Calculations on a Fe atom (in C4FeO4; bonded to 4 C, and to O of the surface) of the adsorbed product of the step Fe(CO)5 → Fe(CO)4* + CO on hydroxylated α-Al2O3(0001), with 15.3 bridging OH per nm² (coverage 0.73 per nm²) with r2SCAN+rVV10 (remark: the product may have lower forms) yield a Fe-C bond length (min) of 1.75 Å, a max. Fe-C bond distance of 1.79 Å, a length of the Fe-O bond to the substrate of 2.14 Å and a vertical offset Δz from the highest non-H atom of the pre-adsorption surface of 2.2 Å.